DFT results

Ge$_{2}$SSe, neutral V$_{Se}$ center in a sheet, calculated in a cell of 32 atoms / revPBE (remark: doubtful) / conduction band minimum below the vacuum level 3.51 eV
YZnAsO (P4/nmm, no. 129), (1 0 0) slab, slab thickness = 5.9 Å / LDA / conduction band minimum below the vacuum level 3.41 eV
Bi$_{2}$Te$_{2}$S (R$\bar{3}$m, no. 166), nanosheet, 2-layer-thick film / HSE06@PBE / conduction band minimum below the vacuum level 4.38 eV
B1 lithium chloride, (1 1 0) slab, slab thickness = 9.0 Å / HSE06 / conduction band minimum below the vacuum level 1.36 eV